{"formula": "substitutional Mo on the Si site at the Si-terminated CoSi₂(111)/Ta-terminated WC-type TaN(0001) coincidence interface", "case": "one solute per 0.86 nm² of interface, lattice-matched at 7:12 surface cells with a 10.9° twist, mismatch strain of -2.2% and -2.2% taken up by TaN", "xc": "RPBE", "remark": "the same calculation in r2SCAN missed its lab check; an idealized interface, with no sites tried inside the TaN; may depend strongly on the coverage; the conductor would break within itself first", "free-surface minus interface segregation energy per solute atom (Rice-Wang, negative = embrittling), with the solute on the CoSi₂ fracture surface [eV]": 0.33}
{"formula": "Al_Ti substitutional defect at the Σ5 (310)[001] STGB in B1-type TiN", "case": "Γ = 1/0.57 atoms/nm²", "xc": "r2SCAN", "remark": "not checked against measurements", "free-surface minus interface segregation energy per solute atom (Rice-Wang, negative = embrittling), with the most stable site on either fracture surface [eV]": -0.02, "segregation-induced change in ideal work of fracture per unit area, solute at its most stable site on either fracture surface [J/m²]": -0.01, "free-surface segregation energy ΔE_seg^FS in TiN, relative to the solute on a substitutional bulk site, for the most stable site on either fracture surface (negative = segregation favored) [eV]": -0.07}
{"formula": "N solute atom at the [11̄0]-axis Σ3 symmetric tilt CSL boundary on the (111) plane of bcc Ta", "case": "Γ = 1/0.76 atoms/nm²", "xc": "PBEsol", "remark": "only its sign in r2SCAN was checked against measurements", "free-surface minus interface segregation energy per solute atom (Rice-Wang, negative = embrittling), with the most stable site on either fracture surface [eV]": 0.56}
{"formula": "Mo at the CSL interface of Rh(111) with two graphene layers", "case": "one solute atom per 0.81 nm², matched at 13:16 surface cells, rotated by 13.9°, graphene strained by -1.6% and -1.6%", "xc": "RPBE+D4", "remark": "the same calculation in r2SCAN missed its lab check; an idealized interface, with no sites tried inside the graphene; its dispersion energy is unsure; its electronic state is unsure", "Rice-Wang strengthening potency per solute atom for solute remaining on graphene after fracture (negative for an embrittler) [eV]": 7.38}
{"formula": "fcc Rh Σ9 (221)[11̄0] symmetrical tilt grain boundary with Ag impurity", "case": "Γ = 1/0.87 atoms/nm²", "xc": "r2SCAN", "remark": "only its sign was checked against measurements; the host has moments that may be an artifact", "free-surface minus interface segregation energy per solute atom (Rice-Wang, negative = embrittling), with the most stable site on either fracture surface [eV]": -1.09, "segregation-induced change in ideal work of fracture per unit area, solute at its most stable site on either fracture surface [J/m²]": -0.20}
{"formula": "Co_Si substitutional defect at the (114) symmetric [11̄0]-tilt grain boundary in C11b WSi₂", "case": "Γ = 1/0.82 atoms/nm²", "xc": "RPBE", "remark": "not checked against measurements; the fracture surfaces are metastable", "free-surface minus interface segregation energy per solute atom (Rice-Wang, negative = embrittling), with the most stable site on either fracture surface [eV]": 1.56}
{"formula": "Mo substituting for Ni at the coincidence interface of NiAl(110) with Ru(0001)", "case": "one solute atom per 0.93 nm², matched at 8:15 surface cells, rotated by 30°, Ru strained by -0.2% and -2.2%", "xc": "PBEsol", "remark": "the same calculation in r2SCAN missed its lab check; an idealized interface, with no sites tried inside the Ru; the conductor would break within itself first", "free-surface minus interface segregation energy per solute atom (Rice-Wang, negative = embrittling), with the solute on the NiAl fracture surface [eV]": 0.67}
{"formula": "Ni at the Ir(111)/TiN(111) coincidence interface with N-terminated TiN", "case": "one solute per 1.02 nm² of interface, lattice-matched at 16:13 surface cells with a 13.9° twist, mismatch strain of 0.8% and 0.8% taken up by TiN", "xc": "r2SCAN", "remark": "this method missed its lab check; an idealized interface, with no sites tried inside the TiN", "Rice-Wang ΔW_sep per solute, solute retained on the cleaved Ir surface (< 0 embrittling) [eV]": -0.92, "areal change in interface separation energy caused by the solute, solute left on the Ir surface [J/m²]": -0.14}
{"formula": "Ni at the Σ19(331)[11̄0] STGB in fcc Cu", "case": "Γ = 1/1.11 atoms/nm²", "xc": "r2SCAN", "remark": "only its sign was checked against measurements", "free-surface minus interface segregation energy per solute atom (Rice-Wang, negative = embrittling), with the most stable site on either fracture surface [eV]": 0.08, "segregation-induced change in ideal work of fracture per unit area, solute at its most stable site on either fracture surface [J/m²]": 0.01}
{"formula": "Cl at the coincidence interface of Ru(0001) with Ta-terminated WC-type TaN(0001)", "case": "one solute atom per 1.01 nm², matched at 16:13 surface cells, rotated by 13.9°, TaN strained by 2.2% and 2.2%", "xc": "RPBE", "remark": "the same calculation in r2SCAN missed its lab check; an idealized interface, with no sites tried inside the TaN; the conductor would break within itself first", "free-surface minus interface segregation energy per solute atom (Rice-Wang, negative = embrittling), with the solute on the TaN fracture surface [eV]": -6.12}
{"formula": "Ti at the coincidence interface of Cu(111) with two sheets of graphene", "case": "one solute atom per 0.66 nm², matched at 12:13 surface cells, rotated by 16.1°, graphene strained by -1.5% and -1.5%", "xc": "RPBE+D4", "remark": "the same calculation in r2SCAN missed its lab check; an idealized interface, with no sites tried inside the graphene; its dispersion energy is unsure; its electronic state is unsure", "Rice-Wang strengthening potency per solute atom for solute remaining on graphene after fracture (negative for an embrittler) [eV]": 3.64}
{"formula": "Zn substituting for Al at the Σ5 (310)[001] symmetric tilt grain boundary in L12 Al3Sc", "case": "one solute atom per 1.06 nm²", "xc": "RPBE", "remark": "not checked against measurements", "free-surface minus interface segregation energy per solute atom (Rice-Wang, negative = embrittling), with the most stable site on either fracture surface [eV]": 0.08}
{"formula": "Mn at the Ir/TaN coincidence phase boundary, (111) plane of Ir against the Ta-terminated (0001) plane of WC-type TaN", "case": "one solute per 1.02 nm² of interface, lattice-matched at 16:13 surface cells with a 13.9° twist, mismatch strain of 2.7% and 2.7% taken up by TaN", "xc": "PBEsol", "remark": "the same calculation in r2SCAN missed its lab check; an idealized interface, with no sites tried inside the TaN; the conductor would break within itself first", "free-surface minus interface segregation energy per solute atom (Rice-Wang, negative = embrittling), with the solute on the TaN fracture surface [eV]": 1.22}
{"formula": "Rh(111)/Si-terminated 3C-SiC(111) coincidence interface containing Sn", "case": "one solute per 0.75 nm² of interface, lattice-matched at 4:3 surface cells with a 30° twist, mismatch strain of 0.7% and 0.7% taken up by SiC", "xc": "PBEsol", "remark": "the same calculation in r2SCAN missed its lab check; an idealized interface, with no sites tried inside the SiC; the conductor would break within itself first", "Rice-Wang ΔW_sep per solute, solute retained on the cleaved Rh surface (< 0 embrittling) [eV]": -1.39}
{"formula": "Mg substituting for Al at the Σ3 (111)[1-10] symmetric tilt grain boundary in CsCl-type NiAl", "case": "one solute atom per 0.57 nm²", "xc": "r2SCAN", "remark": "not checked against measurements; the fracture surfaces are metastable", "free-surface minus interface segregation energy per solute atom (Rice-Wang, negative = embrittling), with the most stable site on either fracture surface [eV]": -0.82, "segregation-induced change in ideal work of fracture per unit area, solute at its most stable site on either fracture surface [J/m²]": -0.23, "free-surface segregation energy ΔE_seg^FS in NiAl, relative to the solute on a substitutional bulk site, for the most stable site on either fracture surface (negative = segregation favored) [eV]": -1.15}
{"formula": "interfacial Zn in the Mo(110)/N-TiN(111) coincidence interface (N-terminated TiN)", "case": "one solute per 0.98 nm² of interface, lattice-matched at 14:13 surface cells with a 0.8° twist, mismatch strain of 0.2% and -2.7% taken up by TiN", "xc": "RPBE", "remark": "the same calculation in r2SCAN missed its lab check; an idealized interface, with no sites tried inside the TiN; the fracture surfaces are metastable", "Rice-Wang ΔW_sep per solute, solute retained on the cleaved Mo surface (< 0 embrittling) [eV]": -1.28}